harmonic transition-state theory on RPBE//rev-vdW-DF2 run on reaction Ru(C6H6)(chd)* → Ru(C6H6)* + chd* on Ru(10-15) precovered with 5.9 CO per nm², 1.69 nm² cell, chd: 1,3-cyclohexadiene (remark: the barrier may be too high, as the path starts above the reactants' lowest state; any barrier to entering the layer is left out; DFT didn't follow the whole path; may be too fast, as any rise to the separated fragments isn't counted) finished: decadic logarithm of the reactive sticking coefficient at 300 °C in the absence of blocking by the layer = -25.2
harmonic transition-state theory on r2SCAN+rVV10//rev-vdW-DF2 run on H-abstraction step Mo((CH3)3CN)2(N(CH3)2)2* → Mo(CH3C(CH2)(CH3)N)((CH3)3CN)(N(CH3)2)2* + H* on Mo(321) with a CH3 precoverage of 5.4 per nm², surface cell area 1.67 nm² (remark: the same calculation in rev-vdW-DF2 missed its lab check on clean surfaces' barriers; the layer rearranges into a higher form than its reference, and a lower one may exist; the search may have missed a lower arrangement of the layer; may be too fast, as any rise to the separated fragments isn't counted) finished: decadic logarithm of the reactive sticking coefficient at 300 °C in the absence of blocking by the layer = 0.0
harmonic transition-state theory on optB88-vdW//rev-vdW-DF2 run on H elimination from adsorbed Rh(hfac)(CO)2, Rh(hfac)(CO)2* → Rh(CF3C(O)CC(CF3)O)(CO)2* + H*, on Rh(111) at an Si precoverage of 10.2 nm⁻², 1.57 nm² cell, hfac: hexafluoroacetylacetonate (remark: the same calculation in rev-vdW-DF2 missed its lab check on clean surfaces' barriers; the barrier may be too high, as the path starts above the reactants' lowest state; the surface itself rearranges; may be too fast, as any rise to the separated fragments isn't counted) finished: log10 of the reaction probability per gas-surface collision at 300 °C = 0.0